Crystal; Space group; System; Functional; Remark; Total spin moment per cell [Bohr magnetons]; Largest local magnetic moment (spin contribution) [Bohr magnetons]
β-H2NiO2; -; neutral oxygen vacancy defect, under +0.75% of biaxial strain in the (0001) plane, 45-atom cell; rev-vdW-DF2; -; 18; 1.597
Sn2PtS4Se2; P3m1; arsenic incorporated on the selenium sublattice (next to 3 Pt), 1 in 8; PBE+D3(BJ); doubtful: the moment doesn't fit the electron count, so bands are partly filled on this k-mesh; 0.782; 0.112
ordered Hf0.5Zr0.5SiO4; I-4m2; nitrogen incorporated on the oxygen sublattice (site 1 of 2), 12.5% N; DFT-PBEsol; -; 1; 0.277
kesterite Cu2ZnSnSe4; -; manganese incorporated on the copper sublattice (site 1 of 2), 1 in 8; DFT-PBE; doubtful: the moment doesn't fit the electron count, so bands are partly filled on this k-mesh; 4.446; 4.120
ordered ScTa0.5Nb0.5O4; P2; hafnium incorporated on the scandium sublattice (site 1 of 2), 1 in 4; DFT-PBE; -; 1; 0.309
RbLuSe2; R-3m; arsenic incorporated on the selenium sublattice, 1 in 14; PBE+D3(BJ); doubtful: the moment doesn't fit the electron count, so bands are partly filled on this k-mesh; 0.871; 0.417
Hf3N2O3; Cmcm; niobium incorporated on the hafnium sublattice (next to 2 N and 4 O), 1 in 12; DFT-r2SCAN; -; 1; 0.443
ordered CdSe0.5Te0.5; R3m; bismuth incorporated on the selenium sublattice, 1 in 7; RPBE; -; 1; 0.181